First-principles data

With r2SCAN+rVV10, we obtain for the (102) surface of Zn4P2S [P43212] (remark: perhaps lowered by a distortion) a surface energy σ of 0.72 J/m2.
Calculations on the (0001) surface of TiNiSn [P63mc] (no spin) with r²SCAN yield a surface energy σ of 1.63 J/m2.
With r²SCAN, we obtain for the orthorhombic LaNb2O6(110) surface [Pnma, No. 62] a surface energy σ of 1.08 J/m2.
With r2SCAN+rVV10, we obtain for the monoclinic As4Te4(301) surface [P2_1/c, No. 14] a surface energy σ of 0.24 J/m2.
With r²SCAN, we obtain for the monoclinic Li2Hf2IrPtAlSn(20-1) surface [Cc, No. 9] (remark: may be polar) a surface energy σ of 1.81 J/m2.
With r²SCAN, we obtain for the trigonal aluminium orthovanadate(01-12) surface [P3_121, No. 152] a surface energy σ of 0.77 J/m2.
Calculations on the tetragonal Fe4CoB3(213) surface [I4/mcm, No. 140] with GGA-PBEsol yield a surface energy σ of 2.94 J/m2.
With r2SCAN+rVV10, we obtain for the (031) surface plane of orthorhombic Mg2(BO3)(OH) [Pnma, No. 62] a surface energy σ of 0.93 J/m2.
With r²SCAN, we obtain for the hexagonal FeCoP(21-31) surface [P-62m, No. 189] a surface energy σ of 1.85 J/m2.
Calculations on the cubic Sc3AlO(111) surface [Pm-3m, No. 221] with r²SCAN yield a surface energy σ of 1.44 J/m2.
Calculations on the rhombohedral InSn3Sb(11-23) surface [R3m, No. 160] with r2SCAN+rVV10 yield a surface energy σ of 0.74 J/m2.
With r²SCAN, we obtain for the hexagonal LuTa7O19(0001) surface [P-6c2, No. 188] a surface energy σ of 1.56 J/m2.
With r²SCAN, we obtain for the tetragonal MnFe2PtB2(118) surface [I4_1md, No. 109] a surface energy σ of 2.13 J/m2.
With r²SCAN, we obtain for the (11-23) surface of NiAs-type MnSb [P63/mmc] a surface energy σ of 0.83 J/m2.
With r²SCAN, we obtain for the hexagonal SrAuAs(10-13) surface [P6_3/mmc, No. 194] a surface energy σ of 0.80 J/m2.
Calculations on the (210) surface of BiPO4 [P213] with r²SCAN yield a surface energy σ of 0.70 J/m2.
Calculations on the (10-17) surface of V2Cr2C3 [R-3m] with r²SCAN yield a surface energy σ of 1.67 J/m2.
With r²SCAN, we obtain for the (11-2) surface of HfNb5C4 [C2/m] a surface energy σ of 2.14 J/m2.
Calculations on the orthorhombic Tb6Al3Sb(100) surface [Pmc2_1, No. 26] with r²SCAN yield a surface energy σ of 1.11 J/m2.
With r²SCAN, we obtain for the orthorhombic trisilicon tetranitride(201) surface [Pnma, No. 62] (remark: may be polar) a surface energy σ of 2.26 J/m2. In experiments on Si3N4 (phase not stated), the mean surface energy is 1.8 J/m² (powder, clean, not oxidised).
With r²SCAN, we obtain for the rhombohedral MnCr2VTe6(0001) surface [R-3, No. 148] a surface energy σ of 0.49 J/m2.
Calculations on the (112) surface of Ni6PtGa [P4/mmm] with GGA-PBEsol yield a surface energy σ of 1.94 J/m2.
With r²SCAN, we obtain for the cubic boron trisulfide(211) surface [I2_13, No. 199] (remark: perhaps lowered by a distortion) a surface energy σ of 0.22 J/m2.
With r²SCAN, we obtain for the orthorhombic Ba2Tc3O8(001) surface [Cmmm, No. 65] a surface energy σ of 1.26 J/m2.